Simulation summary

monoclinic Mn$_2$Al$_5$Cd$_7$ (C2) | PET-OMat-S (machine-learned potential) | energy of formation: 0.10 eV/atom
Ti2VC (P63/mmc) | hybrid DFT (HSE06) (remark: doubtful: the cell's symmetry or starting geometry may have kept it from a lower structure) | density of states within about 0.4 eV of the Fermi level: 0.687 states/eV per atom
PbFCl-type CaHCl (P4/nmm), neutral Ca vacancy, 48-atom cell, from the pure elements | vdW-DF2 (remark: doubtful: it includes the strain energy of another functional's geometry) | defect formation energy: 8.16 eV
tetragonal TaCuAl$_2$ (P4/mmm), neutral antisite aluminum on the copper sublattice, 32-atom simulation cell, with respect to the elemental phases | SCAN (remark: doubtful: it includes the strain energy of another functional's geometry) | defect formation energy: 0.17 eV
cubic BaSrAgSb (F$\bar{4}$3m), neutral antisite silver on the strontium sublattice, 32-atom simulation cell, with respect to the elemental phases | BEEF-vdW (remark: doubtful: it includes the strain energy of another functional's geometry) | defect formation energy: 2.06 eV
hexagonal Co$_2$Sn$_3$ (P6$_3$/mmc) | DFT (r2SCAN) | volume: 18.3 Å³/atom
PbBrI (P-62m) | DFT (PBEsol) | bulk modulus: 39 GPa
monoclinic Sn$_3$Ge$_4$ (C2/m) | DFT (LDA) (remark: doubtful: it includes the strain energy of another functional's geometry) | energy of formation: 0.06 eV/atom
tetragonal Al$_5$PSb$_4$ (I$\bar{4}$) | DFT (r2SCAN) | lattice constant a: 9.530 Å | lattice constant c: 6.032 Å
3C-SrIrO$_3$ (100), 8.4 Å thick | hybrid DFT (HSE06) (remark: doubtful: the cells may differ in a second way, such as a distortion that only some of them made, so their differences needn't come from the stated change) | density of states within about 0.2 eV of the Fermi level: 0.239 states/eV per atom
RhIn2 (Fm-3m), (110) surface, 11.1 Å film | hybrid DFT (HSE06) (remark: doubtful) | work function: 4.22 eV
orthorhombic Nb$_2$WTiO$_8$ (010) (Cmmm), 3.4 Å thick | hybrid DFT (HSE06) (remark: doubtful: it includes the strain energy of another functional's geometry) | surface energy: 1.05 J/m2
Y2Sc2Ge2N (I4/mmm), (100) surface, 4.3 Å film | hybrid DFT (HSE06) | density of states within about 0.2 eV of the Fermi level: 0.863 states/eV per atom
cubic PuBi (Fm$\bar{3}$m) | PET-OMat-S (machine-learned potential) (remark: not the ground state) | volume: 33.2 Å³/atom
tetragonal HfTiCu (P4/mmm), zirconium incorporated on the hafnium sublattice, 1-in-8 replacement | SG4 | density of states within about 0.4 eV of the Fermi level: 0.727 states/eV per atom
monoclinic InAl$_2$NAs$_2$ (Cm) | DFT (LDA) | density of states within about 0.4 eV of the Fermi level: 0.090 states/eV per atom
orthorhombic Ta$_2$O$_5$ (Cmmm), tin incorporated on the tantalum sublattice, Sn doping level: 8.33% | hybrid DFT (HSE06) | theoretical widest gap near the Fermi level: 3.718 eV | theoretical gap between filled and empty levels: 0.000 eV; vs experimental value: undoped Ta2O5 (phase not stated): band gap = 3.9 eV
Mg3ZnGa4 (Immm) | MACE-MPA-0 (machine-learned potential) | volume: 19.3 Å³/atom
monoclinic In$_2$Sb$_4$Te$_9$ (Cm), 2D slab, layer count 1 | HLE17 (remark: doubtful) | ionization energy: 6.43 eV
Ti2Nb4N3 (Cm), Sb substituting for Nb (site 3 of 3), 1 in 12 | PET-OMat-S (machine-learned potential) | substitution energy: 2.86 eV
cubic CoFe (Pm$\bar{3}$m) | DFT (r2SCAN) | net moment: 2.42 μB/atom; vs experimental value: saturation moment per atom = 2.5 μB (0 K)
Ca$_2$CdO$_3$, (001)-oriented film, ≈10-Å-thick layer, film plane {110} in the underlying cubic frame, outermost Ca exchanged for Sr | DFT (PBEsol) | electron affinity: 1.51 eV
trigonal Al$_4$PAs$_3$ (P3m1), silicon incorporated on the arsenic sublattice (site 2 of 3), 1-in-12 replacement | WC (remark: doubtful: the moment doesn't fit the electron count, so bands are partly filled on this k-mesh) | theoretical widest gap near the Fermi level: 1.140 eV | theoretical gap between filled and empty levels: 0.000 eV
stannite Cu2HgSnTe4, substitutional calcium on the copper site, 1 in 8 | DFT (r2SCAN) | substitution energy: -2.18 eV
Zr3Nb2N5 (C2/m), (110) surface, 12.0 Å film | r2SCAN+SOC | work function: 3.47 eV
CaIr2Sn2 (P4/nmm) | DFT (r2SCAN) | density of states within about 0.2 eV of the Fermi level: 0.436 states/eV per atom
orthorhombic Zn$_3$S$_2$Se (110) (Cmc2$_1$), 11.3 Å thick | DFT (PBEsol) | surface energy: 0.44 J/m2
Ga5Al2P3As4 (P1), Ge substituting for Al (next to 4 As), 1 in 4 | DFT (r2SCAN) (remark: doubtful) | substitution energy: 2.10 eV
monoclinic TaNb$_3$Ti$_2$C$_6$ (110) (C2/m), 8.9 Å thick | DFT (PBEsol) | surface energy: 2.75 J/m2
Sc4Pt2AgZn (R-3m), neutral Sc-on-Pt antisite, 32-atom cell, from the pure elements | PET-OMAD-S (machine-learned potential) | defect formation energy: 3.21 eV
orthorhombic Ti$_2$C (100) (Pnma), 19.8 Å thick | r2SCAN+D3(BJ)-ATM | surface energy: 3.07 J/m2
tetragonal RuCuAl$_4$ (I4/mmm), neutral antisite aluminum on the ruthenium sublattice, 24 atoms/cell | hybrid DFT (HSE06) | density of states within about 0.4 eV of the Fermi level: 0.313 states/eV per atom